Computed values

An H atom (of a hydroxyl; nearest O at 0.975 and 1.86 Å; its O has Zn at 2.05 Å (which has 5 O), In at 2.16 Å (6 O), In at 2.63 Å (6 O)) at interstitial H (charge +1; as a hydroxyl; nearest metals Zn at 2.4 Å, Ga at 2.5 Å, In at 2.6 Å, In at 2.9 Å and Ga at 3.0 Å) in amorphous 3:2:1 indium-gallium-zinc oxide was studied in HSE06 on r²SCAN geometries (remark: such values missed their lab check, which had only other elements; a learned potential made the glass), where its ²H NMR quadrupolar coupling parameter C_Q equals 0.262 MHz and its electric field gradient asymmetry parameter equals 0.05.
C at a vacancy trap on the N sublattice of cubic zirconium(III) nitride (Fm3̄m, #225) (C in 6-fold Zr coordination) was studied in r²SCAN, where its Bader charge on C equals -2.18 e and its C Bader volume equals 13.6 Å³.
Within RPBE-D3//r²SCAN+rVV10, BF₃ adsorbed on hydroxylated monoclinic ZrO₂(1̄11) with 4.5 × 10¹⁴ bridging OH per cm² (molecular adsorbate, areal density 0.75 nm⁻²) (remark: not checked against measurements; a bond of the surface opens) is found to have an adsorption energy E_ads (negative = exothermic) of -1.52 eV.
a pair of neutral Mg and Sn atoms in vacuum (lowest-energy spin-unrestricted solution found) was studied in scalar-relativistic LDA (remark: unlike r2SCAN's), where its number of excess majority-spin electrons at a distance of 0.9 Å equals 0.00.
Within GGA-PBEsol, a Mo adatom on Nb(100) (remark: the same calculation in r2SCAN+rVV10 missed its lab check on barriers) is found to have an Ed (hopping, easiest direction) of 1.237 eV.
the monatomic O adsorbate on a slab of Ru(0001) with H filling every fcc hollow (coverage of 0.99 nm⁻²) was studied in vdW-DF2 (remark: not checked against measurements; at best metastable, as a reacted form is lower in r2SCAN+rVV10; a bond of the surface opens), where its adsorption energy E_ads (negative = exothermic) equals -3.77 eV and its E_ads (vs. ½ O₂) equals -1.07 eV.
An In atom (with a share of the trapped electrons; neighbours O at 2.07, 2.10 and 2.11 Å; nearest metal In at 2.86 Å; 4.0 Å from the defect) at an O vacancy holding one H (charge -1; as H on metal; the missing O was bonded to 1 In and 2 Ga; nearest metals Ga at 1.9 Å, In at 2.0 Å, Ga at 2.7 Å, Zn at 3.1 Å and Zn at 3.3 Å) in amorphous In-Ga-Zn oxide (In:Ga:Zn = 2:1:1) was studied in HSE06 on r²SCAN geometries (remark: such values missed their lab check, which had only other elements; a learned potential made the glass; it may ionize in a larger cell; metals trap two of the electrons, and in HSE06 such forms are almost never as stable as charge +1), where its ¹¹⁵In quadrupolar coupling constant C_Q equals 223 MHz and its electric field gradient asymmetry parameter equals 0.68.
Within r²SCAN-D4//ωB97X-D3(BJ), the gas-phase dissociative ionization e⁻ + BFI → BF⁺ + I + 2 e⁻ (remark: not checked against measurements) is found to have a reaction threshold energy from thermochemistry at 0 K of 12.43 eV.
One impact of a neutral 15 eV He atom on bare W(100) slab (target at 0 K, bombarded at normal incidence, line of incidence 0.70 Å from W in the surface plane and 1.64 Å from W 1.5 Å beneath it, depth zero at the highest host atom, negative on the vacuum side) was studied in r²SCAN molecular dynamics (remark: one trajectory, not a mean), where its ΔE_pot at 0.5 fs equals 0.02 eV, its ΔE_pot at 2.9 fs equals 0.09 eV, its ΔE_pot at 5.3 fs equals 0.23 eV, its ΔE_pot at 7.8 fs equals 1.25 eV, its ΔE_pot at 10.6 fs equals 9.97 eV and its ΔE_pot at 11.1 fs equals 10.00 eV.
Within transition-state theory on HSE06-D3(BJ)//r²SCAN+rVV10, the reaction [C4H4N]* + MoO2Cl2 → Cl* + [C4H4N]MoO2Cl at a full inhibitor layer of pyrrole (bound by pyrrole + OH* → C4H4N* + H2O; 2.7 per nm²), less one molecule per cell, on a-Al₂O₃ slab with 7.2 surface OH per nm² (surface cell area 1.11 nm², p = 10 Pa) (remark: not checked against measurements; from a constrained structure, not a true saddle; one patch of a glass that a learned potential made; the slab has a lower form; with estimated vibrations) is found to have a log10 of the rate constant from the adsorbed state in s⁻¹ at 400 °C of 3.1.
Within ωB97M-V/SMD//B3LYP-D4, the H₃O⁺-assisted cleavage of the Si–N bond of Si(NH₂)₃-NHSiH₃ (a Si3N4 model cluster) by HF in water (reactants plus 3 explicit H2O, preformed etchant complex conc. 1 M, associative mechanism) (remark: this method missed its lab check) is found to have a reactant complex (RC) electronic energy relative to infinitely separated reactants of -106.8 kJ/mol, a ΔE‡_el (separated reactants → TS1, Si-F bond formation) of -108.3 kJ/mol, an electronic energy of INT1 (adduct) relative to the isolated reactants of -200.2 kJ/mol, an electronic energy of TS2 (Si–O bond formation) relative to separated reactants of -165.1 kJ/mol, an electronic energy ΔE of intermediate 2 (adduct) referenced to the free reactants of -179.2 kJ/mol and an electronic energy change from the separate reactants to transition state 3 (2 hydrogen transfers) of -157.6 kJ/mol.
Within optB88-vdW//rev-vdW-DF2, the reaction Al(CH3CH(CH2)CH3)(Cp)* → Al(CH3CH(CH2)CH3)* + (Cp)* on Al/Sc-terminated Al3Sc(111) (remark: the same calculation in rev-vdW-DF2 missed its lab check) is found to have an activation energy from the adsorbed reactant of 0.18 eV.
The reaction P-O + H2 → P-H + H-O of one molecule with one P-O bond in BPSG oxide with atomic ratios B/Si = 3/14 and P/Si = 2/14 (simulation cell Si₂₈B₆P₄O₇₅) (for the bond with the lowest-energy transition state found) was studied in rev-vdW-DF2 on r²SCAN+rVV10 geometries (remark: barely checked against measurements; the glass is a bond-switching model; probably about 0.2 eV too low, to judge by coupled cluster on molecules; a higher saddle may lie on the way; the H passes by way of another atom), where its ETS − E(lowest state of the molecule beside the bond) equals 1.05 eV.
CH₂CC/Al₃Ti(110) (Al-terminated) was studied in r²SCAN+rVV10//rev-vdW-DF2 (remark: the same calculation in rev-vdW-DF2 missed its lab check), where its formation energy relative to CH₄(g) and H₂(g) equals 4.43 eV.
Within r²SCAN+rVV10, Ru_4/h-BN monolayer (lowest-energy 3D or upright configuration) is found to have a r_min(Ru-Ru) within the cluster of 2.26 angstrom, a distance to the nearest surface N atom of 2.21 angstrom, a Q_Bader of the cluster of 0.31 e, a Hirshfeld-partitioned net spin moment on the supported cluster of 3.9 μB and an adhesion energy of the cluster to the support, without cluster relaxation energy (positive = attractive) of 2.08 eV.
Within r²SCAN+rVV10, Au adatom defect on a suspended 1T-PtSe₂ monolayer is found to have a thermodynamically stable charge state with the Fermi level at mid-gap of 0.00 e.
An O atom (bonded to 3 Ga at 1.84 to 1.89 Å) in amorphous form of Ga₂O₃ (melt-quench model no. 3, without defects) was studied in r²SCAN with semicore states (remark: such values missed their lab check; a learned potential made the glass), where its ¹⁷O C_Q equals 4.86 MHz.
Ru replacing Hf (RuHf) in m-hafnium(IV) oxide (charge 0, spin 1, about C1 symmetry, nucleus: O with 3 Hf at 2.08 to 2.14 Å, 2.68 Å from the atom with the most spin) was studied in PBEsol on HSE06 geometries, where its ¹⁷O isotropic hyperfine coupling constant equals -9.82 MHz, its ¹⁷O dipolar hyperfine coupling T (A∥ = a_iso + 2T) equals -4.53 MHz, its quadrupolar coupling constant χ of oxygen-17 equals 1.03 MHz and its net spin within the atom's Voronoi cell equals 0.059 electrons.
Within CCSD(T)//ωB97X-D3(BJ), the gas-phase dissociative electron attachment e⁻ + Al(Me-amd) → Al⁻ + Me-amd (Me-amd: N,N'-dimethylacetamidinato) (remark: not checked against measurements) is found to have a reaction threshold energy from thermochemistry at 0 K of 3.98 eV.
the reaction Ti(N(CH3)2)2Cl* + AlH(CH3)2Cl* → Ti(N(CH3)2)2(CH3)Cl* + AlH(CH3)Cl* on Al-terminated γ-TiAl(110) was studied in harmonic transition-state theory on rev-vdW-DF2 (remark: this method missed its lab check on barriers; a lower path, on which other bonds change too, may exist; the barrier may be far too high, as the path may not begin at the reactant's lowest pose), where its log10(k_rev/s⁻¹) at 300 °C, per site at unit coverages equals 0.7.
the gas-phase dissociative electron attachment e⁻ + ZrCl(OH)3 → ZrCl(OH)2⁻ + OH was studied in r²SCAN-D4//ωB97X-D3(BJ) (remark: not checked against measurements), where its reaction threshold energy from thermochemistry at 0 K equals 4.77 eV.
Hf replacing Si complexed with an O self-interstitial (Hf_Si–Oᵢ) in α-quartz silicon(IV) oxide (charge -2, C1 symmetry, atom: the defect's O, with 1 Si and 1 Hf as neighbours) was studied in PBEsol at r²SCAN's lattice, where its ωE (stiffest axis, all other atoms clamped) equals 775 cm^-1.
N on O's site in amorphous In-Ga oxide (In:Ga = 2:1) (charge 0, with N bonded to Ga at 1.91 Å, Ga at 1.93 Å, In at 2.23 Å) was studied in r²SCAN (remark: a learned potential made the glass), where its QTAIM charge of that N atom equals -1.19 e.
fcc Cu Σ5 (310)[001] symmetric tilt grain boundary was studied in r²SCAN, where its site-to-nucleus distance of the largest interstitial site equals 2.03 angstrom.
Within r²SCAN, a Si dangling bond (backed by three C) near the interface of SiO2 on the polar faces of 4H-SiC (0.8 Å into the 4H-SiC from interface 1, the Si face, (0001), of 4H-SiC against SiO2, total charge 0, reaction: Si-Cl + H2O → Si-OH + HCl) (remark: one path at one site in one model; an end point may not be fully relaxed; the path dips below its end; only H's modes are counted, with one too many at the saddle; not checked against measurements) is found to have a forward-barrier shift from zero-point motion with hydrogen of -0.002 eV, a change in forward barrier height due to zero-point energy, deuterated of -0.001 eV, a zero-point energy correction to the reverse barrier for hydrogen of 0.103 eV, a zero-point energy correction to the reverse barrier for deuterium of 0.073 eV, a ZPE correction to the reaction energy (H) of -0.105 eV and a zero-point energy contribution to ΔE of reaction, with deuterium of -0.074 eV.
H interstitial near the amorphous Al₂O₃/amorphous InGa₃Zn₂O₈ interface (0.1 Å inside a-InGa₃Zn₂O₈ from interface 2, coordinated by 1 O (q = +1) or by 1 Ga and 1 In (q = -1)) was studied in r²SCAN (remark: one site in one model; one charge is only metastable; includes a wider rearrangement of the stack; the same calculation in HSE06 missed its lab check), where its (+1/-1) charge transition level above the VBM of amorphous InGa₃Zn₂O₈ equals 2.83 eV.
O-site vacancy in 1:1 In:Ga amorphous oxide (cation atomic ratio) (structure 7, 180 atoms per cell) was studied in HSE06 + transition-state theory with r²SCAN prefactors (remark: a learned potential made the glass; not checked against measurements; corrected for the glass's own relaxation), where its log₁₀ Dq (cm² s⁻¹), q = +2, at 100 °C equals -19.6, its log₁₀ Dq (cm² s⁻¹), q = +2, at 200 °C equals -16.1, its log₁₀ Dq (cm² s⁻¹), q = +2, at 300 °C equals -13.8 and its log₁₀ Dq (cm² s⁻¹), q = +2, at 400 °C equals -12.2.
gaseous SiS2 (name: silicon disulfide) was studied in binary-encounter-Bethe (BEB) theory on Hartree-Fock orbitals with an ωB97M-V threshold (remark: not checked against measurements), where its electron-impact ionization rate constant (Maxwellian EEDF, Te = 2 eV) equals 3.4e-16 m³/s, its electron-impact ionization rate constant (Maxwellian EEDF, Te = 3 eV) equals 2.8e-15 m³/s, its electron-impact ionization rate constant (Maxwellian EEDF, Te = 5 eV) equals 1.8e-14 m³/s and its electron-impact ionization rate constant (Maxwellian EEDF, Te = 10 eV) equals 8.3e-14 m³/s.
the surface reaction MoCl₄(ads) + H(ads) → MoCl₃(ads) + HCl(ads) on Mo(110) was studied in rev-vdW-DF2 (remark: this method puts whole depositions too far uphill), where its surface reaction energy ΔE, each adsorbate in its own cell equals 2.71 eV.
Within HSE06-D3(BJ)//r²SCAN+rVV10, the reaction Ni* + BF3(g) → [1 B in Ni's place, with 1 F adsorbed]* + NiF2(g) at a top Ni atom (originally bonded to 5 O) on unpassivated NiO(100) surface (periodic surface cell, 1.38 nm² in area) (remark: not checked against measurements) is found to have a reaction energy of the conversion of 3.17 eV.
Within B2GP-PLYP-D3(BJ)//ωB97X-D3(BJ), the electron-induced dipolar dissociation of gaseous OsO₂F into O⁻ and OsOF⁺ (remark: not checked against measurements; a ground state's spin is unsure) is found to have a reaction threshold energy from thermochemistry at 0 K of 14.40 eV.
BaZn2Si2 (I4/mmm) (r2SCAN structure) was studied in r²SCAN + spin-orbit coupling + Boltzmann transport with a constant mean free path (remark: the same calculation in r2SCAN missed its lab check), where its Hall carrier density at 295 K from the absolute value of the average Hall coefficient equals 0.958 ×10²² cm⁻³ and its Hall mobility per nm of mean free path at 295 K equals 2.26 cm² V⁻¹ s⁻¹.